Simulation summary

At the PET-MAD-S 1.6+D3(BJ) (machine-learned potential) level, B5N4Sb in I-4 shows an isotropic shear modulus μ (Hill approximation) of 165.7 GPa, a Hill-averaged Young's modulus of 390.0 GPa, an elastic stiffness c11 of 443.9 GPa, an elastic stiffness c12 of -9.85 GPa, an elastic stiffness c13 of 121.2 GPa and an elastic stiffness c33 of 491.2 GPa.
At the OFR2 level, Sr2TiAlO6 in Fm-3m shows a cell volume per atom of 11.4 Å^3/atom.